the reaction acac* + N2H4* → Hacac* + NH2NH* on Ir(111), Hacac: acetylacetone (enol), acac: acetylacetonate by harmonic transition-state theory on optB88-vdW//rev-vdW-DF2 (remark: the same calculation in rev-vdW-DF2 missed its lab check on barriers) -> log10 of the forward rate constant in s⁻¹ (200 °C, per site at unit coverages) 12.0, log10 of the forward rate constant in s⁻¹ (300 °C, per site at unit coverages) 12.0, log10 of the forward rate constant in s⁻¹ (400 °C, per site at unit coverages) 12.1, log10 of the backward rate constant in s⁻¹ (300 °C, per site at unit coverages) 11.0